Computed values

Task: estimate the r2SCAN meta-GGA result for the (010) surface of Sc2PtSn [P21/m] (4.4 Å film).
Answer: E_vac − E_CBM 3.81 eV

Q: What does EAM (force field) give for Ta3Ti3WCo5 [Imm2]?
A: The average volume per atom is 14.7 Å³/atom.

Q: What does r2SCAN meta-GGA give for orthorhombic MgCd5Ga2 [Amm2]?
A: The near-Fermi-level density of states (DOS, window half-width ≈ 0.4 eV) is 0.327 states/eV per atom.

Task: estimate the DFT (PBEsol) result for platinum substituting for gold (Pt_Au) (6-fold site) in orthorhombic Au7ZnIn2Sb2 [Fmmm] (1-in-14 replacement) (remark: doubtful: it relaxed to a cell whose proportions differ from the given one's by over 8%).
Answer: energy of substitution -0.61 eV

Task: estimate the r2SCAN meta-GGA result for orthorhombic Sn4Cd4S4TeSe3 [Fmm2].
Answer: average volume per atom 24.8 Å³/atom

Q: What does r²SCAN+SOC give for the (100) surface of Ca2Pd2Au3 [C2/m] (13.4 Å film)?
A: The theoretical band gap is 0.00 eV.

Q: What does HSE06 hybrid DFT give for orthorhombic Rb2CuAuI2Br4 [Fmmm]?
A: The average volume per atom is 36.4 Å³/atom.

Task: estimate the PBEsol+DMFT result for the trigonal MgSnCoF6 (11-20) surface [P312] (slab thickness = 5.3 Å).
Answer: largest long-lived d-shell local moment in the paramagnetic state 2.937 μB and largest instantaneous d-shell magnetic moment 2.948 μB

Task: estimate the SG4 result for Zn substituting for Cu in AgCuHgGeS4 [I-4] (1 in 4).
Answer: energy of substitution -0.13 eV

Q: What does MACE-MPA-0 (machine-learned potential) give for Hf2CoGe2 [P4/mbm]?
A: The average volume per atom is 16.6 Å³/atom.

Q: What does vdW-DF2 give for the (010) surface of CuGe2As3 [Cc] (11.9 Å film) (remark: doubtful: it includes the strain energy of another functional's geometry)?
A: The surface energy σ is 0.62 J/m².

Task: estimate the DFT (PBEsol) result for the (001) surface of Au6Sn2Bi [C2/c] (14.0 Å film).
Answer: near-Fermi-level density of states (DOS, window half-width ≈ 0.2 eV) 0.346 states/eV per atom

Q: What does r2SCAN meta-GGA give for the tetragonal Ti2As (001) surface [I4/mmm] (slab thickness = 14.1 Å)?
A: The mean NN distance is 2.606 Å, the slab thickness d between the centres of the outermost atoms is 11.53 Å and the closest atom–atom distance is 2.597 Å.

Task: estimate the SevenNet-0 (machine-learned potential) result for monoclinic Sr2Li3AgAl2Se8 [P2] (remark: doubtful).
Answer: G_H 10.73 GPa, VRH Young's modulus 28.61 GPa, maximum zone-centre phonon frequency ω_max of the modelled cell 337.2 1/cm, energy of mixing ΔE_mix (reference states: SrAg2AlSe4 and SrLi2AlSe4, both in space group I222) -2.891 meV atom⁻¹, ν_H 0.334 and polycrystalline longitudinal sound velocity 3.249 km/s

Task: estimate the HSE06 hybrid DFT result for trigonal Y4Ag4TeSe7 [P3m1].
Answer: average volume per atom 24.8 Å³/atom

Q: What does HISS give for the trigonal Ca2SF2 (10-11) surface [P-3m1] (slab thickness = 9.0 Å)?
A: The theoretical band gap is 1.96 eV.

Task: estimate the HSE06 hybrid DFT result for the tetragonal SrCuGaSi2 (100) surface [I-4m2] (slab thickness = 4.3 Å) (remark: doubtful: it includes the strain energy of another functional's geometry).
Answer: surface energy σ 0.89 J/m²

Task: estimate the r²SCAN+SOC result for the tetragonal LiYF4 (001) surface [I41/a] (slab thickness = 8.0 Å).
Answer: surface energy σ 0.83 J/m²

Q: What does MACE-MPA-0 (machine-learned potential) give for orthorhombic CoCu5Pd3 [Imm2]?
A: The average volume per atom is 13.2 Å³/atom.

Task: estimate the optB88-vdW result for a neutral Li interstitial in ZrSn3S7Se [P3m1] (36-atom cell, from the pure elements) (remark: doubtful: it includes the strain energy of another functional's geometry).
Answer: formation energy E_f -1.64 eV

Q: What does DFT (PBEsol) give for the rhombohedral YScPd4Sn2 (11-20) surface [R-3m] (slab thickness = 6.9 Å)?
A: The near-Fermi-level density of states (DOS, window half-width ≈ 0.2 eV) is 0.456 states/eV per atom.

Task: estimate the HSE03 result for a neutral vacant bismuth site (Va_Bi) (next to 8 Bi, 2 Ca and 2 La) in tetragonal CaLaBi6 [P4/mmm] (supercell size: 32 atoms) (remark: doubtful).
Answer: near-Fermi-level density of states (DOS, window half-width ≈ 0.4 eV) 0.518 states/eV per atom

Task: estimate the HSE06 hybrid DFT result for monoclinic Cd3Zn2Te4Se [Cm].
Answer: G_H 18.17 GPa, VRH Young's modulus 47.93 GPa, energy of mixing ΔE_mix (reference states: Cd3Zn2Se5 and Cd3Zn2Te5, both in space group Cm) 12.98 meV atom⁻¹, ν_H 0.319, polycrystalline longitudinal sound velocity 3.490 km/s and polycrystalline transverse sound velocity 1.800 km/s

Task: estimate the r²SCAN+SOC result for a neutral interstitial hydrogen atom (H_i) in orthorhombic Sc2HfS4 [Cmmm] (28-atom cell, chemical potentials of the pure elements) (remark: doubtful: it includes the strain energy of another functional's geometry).
Answer: formation energy E_f 0.75 eV